Simulation summary

Within r2SCAN+rVV10, kuksite (Pb3Zn3(TeO6)(PO4)2) is found to have a computed bandgap of 3.7 eV. Measurements on it find a band gap of 4.9 eV (trigonal).

trigonal Mg2ZnP2 (space group P3m1, #156) was studied in DD-r2SCANH with spin-orbit coupling, where its computed bandgap equals 1.9 eV.

Within HSE06, α-CsHF2 is found to have a computed bandgap of 8.6 eV.

tetragonal Li4Ni3Fe4O11 (space group I4mm, #107) was studied in r2SCAN+U, where its computed bandgap equals 0.0 eV.

Pd2SbTe (space group Fm-3m) was studied in r2SCAN, where its computed bandgap equals 0.0 eV.

Within r2SCAN, cubic SrLa3Cu4O12 (space group Im-3, #204) is found to have a computed bandgap of 0.0 eV.

Within r2SCAN, tetragonal Nd2Ru4Si3P (space group P4mm, #99) (remark: 4f levels left out) is found to have a computed bandgap of 0.0 eV.

rhombohedral Mg3TeO6 (space group R3, #146) was studied in HSE06, where its computed bandgap equals 5.0 eV.

cubic Hg3Te2Br2 (space group I213, #199) was studied in HSE06, where its computed bandgap equals 2.7 eV. When it is measured, the band gap is 2.7 eV (cubic).

Nb5CoAuGa (space group Fmmm) was studied in r2SCAN, where its computed bandgap equals 0.0 eV.

hexagonal Zr5Ga3 (space group P63/mcm, #193) was studied in r2SCAN, where its computed bandgap equals 0.0 eV. When Zr5Ga3 (P63/mcm) is measured, the band gap is 0 eV (D8_8 (Mn5Si3 type), a metal, no gap).

cubic Hg3Te2I2 (space group I213, #199) was studied in r2SCAN, where its computed bandgap equals 2.0 eV. When Hg3Te2I2 (monoclinic, C2/c) is measured, the band gap is 2.1 eV.

tetragonal CsLa2I5 (space group I4/mcm, #140) was studied in HSE06+D3, where its computed bandgap equals 0.8 eV.

Within r2SCAN, orthorhombic KInSn2 (space group C2221, #20) is found to have a computed bandgap of 0.4 eV.

arsenopyrite-type RhP2 (space group P21/c) was studied in HSE06, where its computed bandgap equals 0.8 eV. Measurements on it find an optical gap of 1.0 eV (powder, 298 K, approximate, diffuse reflectance).

Within PBE, NaMnO2 (space group I41/a) is found to have a computed bandgap of 1.3 eV.